Within DFT-r2SCAN, W substituting for Al at the metastable form of the coincidence interface of RuAl(110) with O-terminated α-quartz SiO₂(0001) (solute at an Al site, 2.7 Å from the interface plane, 1.26 nm² of interface per solute atom, matching 10:6 surface unit cells, rotated 0°, SiO₂ at 1.1% and -1% strain) (remark: not checked against measurements; an idealized interface, with no sites tried inside the SiO2; the partner has distorted; the clean interface may be only metastable; may not be fully relaxed; the host has moments that may be an artifact; the interface was relaxed in a higher electronic state) is found to have an E_seg vs. substitutional solute in bulk RuAl (E_seg < 0: segregation favored) of 1.00 eV. substitutional P on Ru sites at the RuAl(110)/3C-SiC(111) interface (Si-terminated SiC) (substitutional at the most loosely packed Ru site, 1.64 nm² per solute, 13:20 supercell matching, rotation 16.1°, in-plane strain in SiC of 0.8% and -1.3%) was studied in DFT-r2SCAN (remark: not checked against measurements; an idealized interface, with no sites tried inside the SiC; the host has moments that may be an artifact; the solute relaxes over 1 Å off that site), where its E_seg vs. substitutional solute in bulk RuAl (E_seg < 0: segregation favored) equals -0.18 eV. Within DFT-r2SCAN, Cu-for-Ru substitution at the Σ5 (210)[001] symmetric tilt grain boundary in RuAl of CsCl type (replacing the most tightly squeezed ruthenium atom, one solute atom for every 1.19 nm²) (remark: not checked against measurements) is found to have an E_seg vs. substitutional solute in bulk RuAl (E_seg < 0: segregation favored) of 0.33 eV.